When GeSe2O6 (P21/c) is measured, the density is 4.336 g/cm³ (α, monoclinic, single crystal, X-ray density from lattice parameters). Within r²SCAN, GeSe2O6 (P2_1/c) is found to have a lattice constant a of 5.068 Å, a b lattice parameter of 6.879 Å, a cell length c of 8.831 Å, a ρ_calc of 4.255 g/cm³, an average nearest-neighbor distance of 1.734 Å and a conventional-cell β of 124.1 deg.
Ga3Al2Bi3Sb2 (C2) ((001) biaxial strain, ε = +0.8%) was studied in r²SCAN (remark: without LO-TO splitting), where its ω_max(Γ) equals 293 cm⁻¹.
Cd2Al2Se3Te2 (P-3m1) was studied in HSE06+D3 (remark: without LO-TO splitting), where its ω_max(Γ) equals 464 cm⁻¹.
Within PET-MAD-S 1.6 (machine-learned potential), Au2CdSnS3Se (Cm) is found to have a volume of 25 Å^3/atom.
Within SevenNet-l3i5+D3(BJ) (machine-learned potential), CdSbO2F (P2_1/m) ((100) biaxial strain, ε = -0.5%) (remark: without LO-TO splitting) is found to have an ω_max(Γ) of 639 cm⁻¹.
Within HSE, CrCdInF6 (P312) is found to have a frequency of the lowest Γ-point optical mode (negative values denote imaginary frequencies) of 49.29 cm⁻¹.
Within r²SCAN, InBiO4 (P2/c) ((001) biaxial strain, ε = +1.5%) (remark: doubtful: the gap is so narrow that the bands may be crossed or inverted) is found to have a calculated minimum vertical band gap of 0.149 eV.
BaSrMgMoO6 (F-43m) was studied in r²SCAN, where its lattice constant a equals 8.002 Å, its ρ_calc equals 5.719 g/cm³, its average nearest-neighbor distance equals 2.118 Å, its minimum distance from Mo to its nearest neighbors equals 1.920 Å and its distance from molybdenum to the furthest atom in its first coordination sphere equals 1.920 Å.
Within r²SCAN, Ca2ZnPAs (Cmc2_1) is found to have a volume of 23 Å^3/atom.
Al4NAs3 (Amm2) was studied in HSE03, where its calculated bandgap equals 0.0 eV.
Within LDA, BaZrSb2O8 (P-3m1) (remark: without LO-TO splitting) is found to have an ω_max(Γ) of 932 cm⁻¹.
Na2CdZnP2 (P-6m2) was studied in r²SCAN (remark: doubtful), where its direction-averaged hole mass mh (harmonic mean) equals 0.187 m_0.